DFT results

c-silicon, zinc–chromium defect pair (Zn_Si–Crᵢ), charge 0, spin 2, about Cs symmetry, nucleus: Si with 3 Si at 2.34 to 2.36 Å, 1 Zn at 2.53 Å and 1 Cr at 2.61 Å, 2.61 Å from the atom with the most spin, mean of 2 alike by HSE06 hybrid DFT (remark: the isotropic part lacks core polarization) → ²⁹Si isotropic hf coupling (Axx + Ayy + Azz)/3 21.8 MHz, anisotropic part b of the silicon-29 hyperfine interaction (where A∥ = a + 2b) 2.96 MHz
sinoite (disilicon dinitride oxide), nickel substitutional on silicon, charge -1, spin 3/2, about C1 symmetry, nucleus: Si with 1 O at 1.63 Å and 3 N at 1.69 to 1.73 Å, 3.05 Å from the atom with the most spin by HSE06 hybrid DFT (remark: the isotropic part lacks core polarization) → ²⁹Si isotropic hf coupling (Axx + Ayy + Azz)/3 -0.65 MHz, anisotropic part b of the silicon-29 hyperfine interaction (where A∥ = a + 2b) -0.40 MHz
4H-silicon carbide, tantalum substitutional on silicon, 4H polytype, charge -1, spin 1, on the quasi-cubic site of Si, about C3v symmetry, nucleus: Si with 4 C at 1.83 to 1.90 Å, 3.14 Å from the atom with the most spin, mean of 6 alike by r²SCAN on HSE06 geometries (remark: the isotropic part lacks core polarization) → ²⁹Si isotropic hf coupling (Axx + Ayy + Azz)/3 -30.7 MHz, anisotropic part b of the silicon-29 hyperfine interaction (where A∥ = a + 2b) -1.21 MHz
quartz (silica) in P3₂21, boron–lithium defect pair (B_Si–Liᵢ), charge -1, spin 1/2, about C1 symmetry, nucleus: Si with 4 O at 1.60 to 1.63 Å, 3.17 Å from the atom with the most spin by PBEsol on HSE06 geometries (remark: this charge is never the stable one; the isotropic part lacks core polarization) → ²⁹Si isotropic hf coupling (Axx + Ayy + Azz)/3 -41.4 MHz, anisotropic part b of the silicon-29 hyperfine interaction (where A∥ = a + 2b) -2.28 MHz